With HSE06 hybrid DFT, we obtain for the neutral point defect V$_{S}$ in a sheet of Hf2 S6 Ti1 (36 atoms per supercell) a conduction band minimum below the vacuum level of 5.06 eV. With r2SCAN meta-GGA, we obtain for Sn substituting for In (next to 2 Sb and 4 Se) in In2SbSe (P4/mmm) (1 in 16) a density of states N(E) averaged over approximately E$_F$ ± 0.4 eV of 0.305 states/eV per atom. With SOGGA, we obtain for a neutral C interstitial in Si7C (I-42m) (32-atom cell) a calculated highest occupied to lowest unoccupied eigenvalue gap of 0.086 eV. Calculations on the point defect Mg$_{Sc}$ (site 2 of 3) in Au4 Pt1 Sc5 (P4/mmm) (substituted fraction x = 1/20) with r2SCAN meta-GGA yield an average distance from the impurity site to the 8 nearest atoms of 2.966 angstrom and a change in cell volume per atom of -0.383 %. Calculations on the Al1 In1 Si2 Sr3(010) surface (Imm2) (4.8-Å-thick slab) with DFT (PBEsol) yield a work function of 2.44 eV. Calculations on the point defect Zn$_{Pd}$ in FeSi-type PdAl (substituted fraction x = 1/16) with HSE06 hybrid DFT yield a density of states N(E) averaged over approximately E$_F$ ± 0.4 eV of 0.129 states/eV per atom. Calculations on a 2D form of Hf1 S5 Se3 Sn3 (Pm) (thickness of 2 layers) with rVV10 yield a conduction band minimum below the vacuum level of 5.94 eV. With AM05, we obtain for β-K2SO4-type barium orthosilicate (remark: doubtful: it includes the strain energy of another functional's geometry) a formation enthalpy of -3.08 eV/atom. Measurements on it find a formation enthalpy of -3.3644 eV/atom (orthorhombic, 298 K).